Simulation summary

crystal	symmetry	system	functional	remark	result
cubic W	No. 229	(9 9 -2) free surface, stepped surface with (110) terraces, unreconstructed	LDA on rescaled PBEsol geometries	not checked against measurements	surface formation energy 3.85 J/m2
freestanding (001)-oriented monoclinic HfO<sub>2</sub> (P21/c) thin film with a thickness of 6 cation layers	-	H<sub>2</sub>O coverage of 2 per 26 Å² on each side	r2SCAN+rVV10	this method missed its lab check	surface formation energy (mean of both faces, relative to the crystal and free H2O at 0 K) -0.04 J/m2; ΔE<sub>ads</sub> per H<sub>2</sub>O vs. the bare slab (exothermic if negative) -1.702 eV
a free-standing (100) film of 6 cation layers cut from antipolar orthorhombic (Pbca) ZrO2	-	indexed on a 10.1 × 5.3 × 5.1 Å cell, 1×2 cell, bare	PBEsol on r2SCAN+rVV10 geometries	not checked against measurements	surface formation energy (mean of both faces) 1.73 J/m2; energy measured from that of the bulk P21/c monoclinic structure 521.4 meV per cation; bulk energy of the parent phase with respect to monoclinic P21/c bulk 41.0 meV per cation; magnitude of the vacuum-level step across the film 0.00 eV
freestanding (-111)-oriented monoclinic Hf<sub>0.5</sub>Zr<sub>0.5</sub>O<sub>2</sub> (P21/c) thin film with a thickness of 5 cation layers	-	3 HCl adsorbed on each side of the slab per 44 Å² cell, alternating Hf and Zr cation planes	LDA on r2SCAN+rVV10 geometries	not checked against measurements	surface formation energy (mean of both faces, relative to the crystal and free HCl at 0 K) -0.53 J/m2; relative energy ΔE taking the bulk m-phase (P21/c) and isolated HCl at 0 K as zero -146.7 meV per cation; ΔE<sub>ads</sub> per HCl vs. the bare slab (exothermic if negative) -1.716 eV
free-standing (01-11) film of 6 cation layers cut from hexagonal (P-3m1) La2O3	-	-2% biaxially strained bare slab, indexed to a 3.9 × 3.9 × 6.1 Å cell	r2SCAN+rVV10	not checked against measurements	surface formation energy (mean of both faces, relative to the equally strained crystal) 0.91 J/m2; energy relative to the bulk hexagonal (P-3m1) phase without strain 260.5 meV per cation; energy of the equally strained crystal that it was cut from relative to the bulk hexagonal (P-3m1) phase without strain 13.2 meV per cation; magnitude of the vacuum-level step across the film 0.00 eV
Ni2Si	Pnma	(102) surface, outer planes as cut: Ni/Ni/Ni2/Ni2 at depths of 0.0/0.5/0.9/1.2 Å, axes: 5.0 × 3.7 × 7.0 Å	RPBE//rev-vdW-DF2	not checked against measurements	surface formation energy (at mid-range chemical potentials) 2.53 J/m2
Ru	P63/mmc	(20-23) surface, unreconstructed, terrace ending in a close pair of planes, vicinal to (10-11), second lowest-energy edge termination in PBEsol, whose least coordinated atom is Ru with 7 neighbours	r2SCAN+rVV10 on rescaled PBEsol geometries	not checked against measurements; run without spin, though a magnetic state lies lower	surface formation energy 3.71 J/m2
hexagonal NbSi<sub>2</sub> (11-20)	No. 181	outer planes as cut: Si2/Nb2Si2/NbSi2/Si2 at depths of 0.0/0.1/1.3/2.4 Å	optB88-vdW//rev-vdW-DF2	not checked against measurements	surface formation energy 2.04 J/m2
10-cation-layer rutile (P42/mnm) SnO<sub>2</sub>(001) slab in vacuum	-	zero adsorbate coverage	PBEsol on r2SCAN+rVV10 geometries	not checked against measurements	surface formation energy (mean of both faces) 1.98 J/m2; total energy referenced to the bulk rutile structure (space group P42/mnm) 557.4 meV per cation; magnitude of the vacuum-level step across the film 0.00 eV
free-standing (110) film of 8 cation layers cut from zinc blende (F-43m) GaN	-	indexed with a = 4.5 Å, b = 4.5 Å, c = 4.5 Å, no adsorbates	PBEsol on r2SCAN+rVV10 geometries	not checked against measurements	surface formation energy (mean of both faces) 1.94 J/m2; energy difference ΔE relative to the bulk P63mc wurtzite polymorph 444.8 meV per cation; energy of the crystal that it was cut from relative to the bulk wurtzite (P63mc) phase 11.9 meV per cation; magnitude of the vacuum-level step across the film 0.00 eV
6-cation-layer rutile (P42/mnm) TiO<sub>2</sub>(100) slab in vacuum	-	(2×2) cell, NH-for-O substitution at a coverage of 3 per 54 Å² on each side	LDA on r2SCAN+rVV10 geometries	not checked against measurements	surface formation energy (mean of both faces, relative to the crystal and free NH3 and H2O at 0 K) 1.95 J/m2; E(products) − E(reactants) per O replaced by NH when the bare slab reacts with NH<sub>3</sub> and liberates H<sub>2</sub>O 0.991 eV
a free-standing (010) film of 10 cation layers cut from β (C2/m) Ga2O3	-	indexed on a 12.2 × 3.0 × 5.8 Å cell, with 4 H2O taken up on each face per 69 Å² cell	r2SCAN on r2SCAN+rVV10 geometries	the same calculation in r2SCAN+rVV10 missed its lab check	surface formation energy (mean of both faces, relative to the crystal and free H2O at 0 K) 0.04 J/m2; ΔE<sub>ads</sub> per H<sub>2</sub>O vs. the bare slab (exothermic if negative) -1.610 eV
a free-standing (11-20) film of 3 cation layers cut from wurtzite (P63mc) AlN	-	bare	PBEsol on r2SCAN+rVV10 geometries	not checked against measurements	surface formation energy (mean of both faces) 2.52 J/m2; energy difference ΔE relative to the bulk P63mc wurtzite polymorph 1401.3 meV per cation; magnitude of the vacuum-level step across the film 0.00 eV
cubic Rh (501)	No. 225	stepped surface with (100) terraces, unreconstructed	LDA on rescaled PBEsol geometries	not checked against measurements	surface formation energy 3.21 J/m2
tetragonal Al<sub>3</sub>Ti (213)	No. 139	outer planes as cut: Ti/Al/Al/Al at depths of 0.0/0.4/0.7/1.1 Å, axes: 3.8 × 3.8 × 8.6 Å	optB88-vdW//rev-vdW-DF2	not checked against measurements	surface formation energy (at mid-range chemical potentials) 2.13 J/m2
TiN	Fm-3m	(100) surface, unreconstructed	RPBE on rescaled PBEsol geometries	not checked against measurements	surface formation energy 1.04 J/m2